formula	system	theory	enthalpy relative to the wurtzite structure [meV/atom]
zinc blende aluminium nitride	under an applied pressure of 3 GPa	vdW-DF-C09	19.81